amorphous mixed oxide of indium, gallium and zinc in the atomic proportions 2:1:1, O atom (bonded to 1 In and 2 Ga; 2.72 Å from the defect) at interstitial H (charge -1; as H on metal; nearest metals Ga at 1.6 Å, In at 2.6 Å, Ga at 2.7 Å, Zn at 2.7 Å and Ga at 2.8 Å)
functional: LAK on r²SCAN geometries
remark: such values missed their lab check; a learned potential made the glass; usually not the lowest form at this charge
nuclear quadrupole coupling constant C_Q of ¹⁷O: -4.64 MHz

4H-silicon carbide, silicon-oxygen pair (Si<sub>C</sub>–O<sub>i</sub>), at the h site of C, total magnetic moment 0 μ_B for q = +2 and 1 μ_B for q = +1, metastable configuration for q = +1
functional: DD-r²SCAN
remark: one charge is never the lowest (negative U); such barriers missed their lab check, and real ones can be far lower
classical hole-capture energy barrier from the crossing of the configuration-coordinate curves, initial charge +1: 0.15 eV
non-radiative hole-capture barrier by Marcus theory, starting from charge state +1: 0.09 eV

Cl<sub>2</sub> on the bare platinum (111) surface, coverage 0.94 per nm², reacted: split into 2 × Cl (on Pt), 1 Cl-Cl bond opened
functional: rev-vdW-DF2
remark: the same calculation in r2SCAN+rVV10 missed its lab check
reactive chemisorption energy, gas-phase reference (negative = exothermic): -2.76 eV

rutile tin dioxide (space group P4<sub>2</sub>/mnm, No. 136), carbon at the oxygen position (CO), net magnetization 0 μB (q = +4), 1 μB (q = +3), metastable geometry for q = +3
functional: r2SCAN
remark: it has rearranged away from the named sites; one charge is never the lowest (negative U); the same atoms are lower as another defect; such values missed their lab check
relaxation energy in charge state +4, from the equilibrium geometry of charge state +3: 0.71 eV
Huang–Rhys factor S for relaxation in charge state +4 from the geometry of charge state +3: 22
accepting-mode phonon energy ħΩ for charge state +4, along the +4/+3 configuration coordinate: 23 meV
accepting-mode phonon energy ħΩ for charge state +3, along the +4/+3 configuration coordinate: 15 meV
photoluminescence linewidth at 0 K for recombination of a valence-band hole with the defect in charge state +3: 0.46 eV

iridium (space group Fm-3m, No. 225), Mn_Ir-N_i pair, 108-site supercell, pair distance 1.80 Å, no shared host neighbors, N coordinated to 3 Ir
functional: r2SCAN
remark: not checked against measurements; the functionals find different magnetic states
pair binding energy (positive when binding is favorable): 0.557 eV

V_O–H complex near the a-HfO<sub>2</sub>/a-Al<sub>2</sub>O<sub>3</sub> interface, 0.9 angstroms inside the HfO<sub>2</sub> (amorphous) from interface 1
functional: r2SCAN
remark: one site in one model; a metastable level in HSE06; its depth differs with its charge; the same calculation in HSE06 missed its lab check
ε(0/-1) − E<sub>VBM</sub>, a-HfO<sub>2</sub>: 3.43 eV

SnF4(001), reaction SnH* + F* + SiH4(g) → SnH2* + SiH3F(g) at a top Sn atom (originally bonded to 6 F), 1.65 nm² cell
functional: ωB97M-V//r²SCAN+rVV10
remark: not checked against measurements; a state may be metastable
ligand uptake energy (negative = exothermic): -0.72 eV

InGaZnO4 (space group P2/m), Ga on Zn's site next to interstitial O, with its cations ordered, net spin 1 μB at charge 0 and 0 μB at charge -1
functional: DD-r²SCAN
remark: one charge is never the lowest (negative U); such barriers missed their lab check, and real ones can be far lower
classical electron trapping barrier from configuration-coordinate potential energy curves, defect charge 0 before capture: 0.00 eV
electron capture barrier from Marcus theory (initial charge state 0): 0.00 eV
classical hole-capture energy barrier from the crossing of the configuration-coordinate curves, initial charge -1: 0.38 eV
non-radiative hole-capture barrier by Marcus theory, starting from charge state -1: 0.07 eV

substitutional Mg on the Co site at the coincidence-site-lattice interface between Si-terminated CoSi<sub>2</sub>(111) and bilayer graphene, one solute atom per 1.10 nm², matched at 3:7 surface cells, rotated by 10.9°, graphene strained by 0.1% and 0.1%
functional: RPBE+D4
remark: not checked against measurements; an idealized interface, with no sites tried inside the graphene; its dispersion energy is unsure; its electronic state is unsure; the solute relaxes over 1 Å off that site
segregation energy from its most stable form, off the lattice sites beside an empty Co site, in bulk CoSi2 (negative if bound) (most stable site): -3.34 eV

rhombohedral BaTiO3 (space group R3m), Ru on Ti's site
functional: r²SCAN with HSE06 band edges
remark: less sure for a partly filled d or f shell; a charge may not be stable; the host's gap is unsure
(0/-) defect level above the top of the valence band: 2.50 eV
(0/-) defect level below the bottom of the conduction band: 1.46 eV
(-/2-) defect level above the top of the valence band: 2.67 eV
(-/2-) defect level below the bottom of the conduction band: 1.29 eV

α-quartz silica, hafnium-magnesium pair (HfSi–MgSi), charge -1, spin 1/2, about C1 symmetry, nucleus: Si with 4 O at 1.61 to 1.65 Å, 4.15 Å from the atom with the most spin
functional: r²SCAN on HSE06 geometries
remark: HSE06, which gave the structure, may spread the hole too far; the isotropic part lacks core polarization
²⁹Si isotropic hf coupling (A<sub>xx</sub> + A<sub>yy</sub> + A<sub>zz</sub>)/3: 1.05 MHz
A<sub>dip</sub>(²⁹Si) (A∥ = A<sub>iso</sub> + 2A_dip): -0.19 MHz

H<sub>3</sub>PO<sub>4</sub>-assisted aqueous hydrolysis of the Si-O bond in SiF<sub>2</sub>-O of the strained-SiO<sub>2</sub> ring model SiF<sub>2</sub>O(SiH<sub>2</sub>O)<sub>2</sub>, associative attack at 1 molar etchant, with 3 more water molecules included explicitly
functional: PBE0-D3(BJ)/SMD//B3LYP-D4
remark: this method missed its lab check
Gibbs free energy change from the separated reactants to the second intermediate, an adduct, at 25 °C: 30.1 kJ/mol
ΔG(TS3, Si–O cleavage + H transfer) vs. separated reactants at 25 °C: 30.0 kJ/mol

amorphous HfO<sub>2</sub> capped with amorphous La<sub>2</sub>O<sub>3</sub>, O atom (bonded to 5 La at 2.37 to 2.90 Å; 6.0 Å from the defect's centre; 5.0 Å into the amorphous La2O3 from the other interface) at an O vacancy (charge 0; 3.5 Å into the amorphous La2O3 from the interface) in a stack
functional: r²SCAN ΔSCF on HSE06 geometries
remark: atoms' shifts narrowly missed their lab check; one small model of the interface; includes a wider rearrangement of the stack; atoms move off their sites; the atoms were relaxed in a higher electronic state
O 1s CLS vs. the same atom with the defect absent: 0.06 eV

gaseous GeH2(vinyl), name: dihydrido(vinyl)germanium
functional: binary-encounter-Bethe (BEB) theory on G0W0 levels//ωB97X-D3(BJ)
remark: not checked against measurements
Maxwellian-averaged ionization rate coefficient at an electron temperature of 2 eV: 5e-16 m³/s
Maxwellian-averaged ionization rate coefficient at an electron temperature of 3 eV: 3.2e-15 m³/s
Maxwellian-averaged ionization rate coefficient at an electron temperature of 5 eV: 1.8e-14 m³/s
Maxwellian-averaged ionization rate coefficient at an electron temperature of 10 eV: 8e-14 m³/s

interstitial C near the interface of SiO2 on the polar faces of 4H-SiC (model 3), 5.4 Å into the 4H-SiC from interface 2, the C face, (000-1), of 4H-SiC against SiO2, bonded to 1 C + 2 Si at charge +2, bonded to 4 Si at charge -2, Fermi level at the VBM of 4H-SiC, against graphite
functional: r2SCAN
remark: one site in one model; not checked against measurements
ΔH<sub>f</sub> (q = +2): 4.70 eV
ΔH<sub>f</sub> (q = +1): 5.15 eV
ΔH<sub>f</sub> (q = 0): 6.30 eV
ΔH<sub>f</sub> (q = -1): 8.66 eV

unfunctionalized NiAl(110), ordered monolayer of the phosphonic acid C10H6F17O3P (R-PO(OH)2 → RPO3* + H2, R = 1H,1H,2H,2H-perfluorodecyl), surface density 2.89 molecules per nm², 1 in each cell
functional: BEEF-vdW on rev-vdW-DF2 geometries
remark: this kind of calculation missed its lab check; such changes were mostly too negative
work function shift relative to the uncoated surface: 0.22 eV

monoclinic (P21/c) ZrO2 with Ce on 6.25% of the cation sites, clamped to the polar phase's (001) plane at +2% biaxial strain, in its own lowest orientation, one quasi-random Zr30Ce2O64 cell
functional: HSE06 on r²SCAN+rVV10 geometries
remark: not checked against measurements
theoretical bandgap energy (counting any defect levels): 4.1 eV

interstitial C near the interface of HfO2/SiO2 on Si(001) (model 2), 0.1 Å into the amorphous SiO2 from interface 3, the second interface of SiO2 with HfO2, bonded to 2 O + 1 Si at charge +2, bonded to 1 Hf + 1 O + 1 Si at charge -1
functional: HSE06
remark: one site in one model; includes a wider rearrangement of the stack; not converged with the cell's size; this method missed its lab check
energy of the +2/0 charge transition level above the valence-band maximum of silicon: 0.61 eV
E<sub>CBM</sub>(Si) − ε(+2/0): 0.51 eV
ε(+2/0) − E<sub>VBM</sub>, a-HfO<sub>2</sub>: 3.36 eV
conduction band minimum of amorphous HfO<sub>2</sub> minus the (+2/0) charge transition level: 2.20 eV
ε(+2/0) − E<sub>VBM</sub>, a-SiO<sub>2</sub>: 4.20 eV
conduction band minimum of amorphous SiO<sub>2</sub> minus the (+2/0) charge transition level: 3.27 eV

amorphous In-Ga oxide (In:Ga = 3:1), In atom (bonded to 6 O; 3.95 Å from the defect) at an O vacancy (charge 0; the missing O was bonded to 4 In; nearest metals In at 1.7 Å, In at 2.3 Å, In at 2.6 Å, In at 2.7 Å and Ga at 2.9 Å)
functional: HSE06 on r²SCAN geometries
remark: such values missed their lab check, which had only other elements; a learned potential made the glass; it may ionize in a larger cell
¹¹⁵In NQCC (C_Q): 176 MHz

CH<sub>3</sub>CH(CH<sub>2</sub>)CH<sub>3</sub> elimination step Cu(CH<sub>3</sub>CH(CH<sub>2</sub>)CH<sub>3</sub>)* ⟶ Cu* + CH<sub>3</sub>CH(CH<sub>2</sub>)CH<sub>3</sub>* on an η2-CuAl(001) slab with mixed Al/Cu termination (lattice axes b < c < a)
functional: RPBE//rev-vdW-DF2
remark: this method puts whole depositions too far uphill
reaction energy for separately adsorbed reactants and products: 0.03 eV

hydroxylated hexagonal La2O3(0001), with 10.0 OH per nm², surface O atom (bonded to H and 2 La, and to Ta of the adsorbate; donating an H bond to O; 0.1 Å above the adsorbate-free surface's top heavy atom) beside the adsorbed product of the step O-H* + Ta(NMe2)5 → O-Ta(NMe2)4* + HNMe2, coverage 0.83 per nm²
functional: r²SCAN ΔSCF on r²SCAN+rVV10 geometries
remark: its lab check passed, but had no case like this; one of several forms of this termination; the surface is metastable, as it has a lower form; the substrate's O line converged slowly; the product may have lower forms
initial-state O 1s chemical shift referenced to the substrate signal: 1.47 eV

3C-SiC (F-43m) with O on 3.12% of the C sites (1.5×10²¹ cm⁻³), periodic array of neutral dopants, at the undoped r2SCAN lattice, site symmetry 3m, no spin-orbit coupling
functional: LAK on r²SCAN geometries
remark: the same calculation in HSE06 missed its lab check; another form is close in energy, and other methods may prefer it
theoretical Δ(E<sub>C</sub> − E<sub>V</sub>) of the pristine host with the same density n of jellium-compensated electrons: -0.103 eV
m*<sub>e</sub>,opt of the undoped host at matched carrier density with jellium compensation: 0.414 m_0
unscreened plasma energy ħω_p of the undoped host at the same electron density in jellium: 3.17 eV

reaction AlH2(EtCp)* → AlH(EtCp)* + H* on Al/Ru-terminated RuAl(110)
functional: r²SCAN+rVV10//rev-vdW-DF2
remark: the same calculation in rev-vdW-DF2 missed its lab check; the slab's lower magnetic state isn't used; the top lies below the separated reactants or products
apparent activation energy relative to the gas-phase reactant: -4.89 eV

diamond cubic silicon, tin-tellurium pair (SnSi–TeSi), charge +1, spin 1/2, about C3v symmetry, nucleus: Si with 4 Si at 2.35 to 2.36 Å, 5.74 Å from the atom with the most spin, mean of 3 alike
functional: HSE06
remark: probably depends on the cell's size; the isotropic part lacks core polarization
²⁹Si isotropic hf coupling (A<sub>xx</sub> + A<sub>yy</sub> + A<sub>zz</sub>)/3: -18.1 MHz
A<sub>dip</sub>(²⁹Si) (A∥ = A<sub>iso</sub> + 2A_dip): -0.23 MHz